Ca3Hg2 (P4/mbm): calculated and measured properties

Lattice constant c. Calculations give 4.231 Å with DFT-PBE and 4.167 Å with DFT-PBEsol. Experiment gives 4.197 Å (U3Si2 type).

Lattice constant a. Calculations give 8.546 Å with DFT-PBE and 8.367 Å with DFT-PBEsol. In the lab it is 8.476 Å (U3Si2 type).

Formation energy. Calculations give -0.481 eV/atom with DFT-PBE, -0.469 eV/atom with SevenNet-l3i5 (machine-learned potential), -0.523 eV/atom with DFT-PBEsol, -0.512 eV/atom with DFT-r2SCAN, -0.512 eV/atom with r2SCAN+rVV10, -0.61 eV/atom with AM05 and -0.519 eV/atom with PET-OMAD-S (machine-learned potential). Experiment gives -239 kJ/mol, or -0.496 eV/atom (formation enthalpy, 298 K, Knudsen effusion mass spectrometry).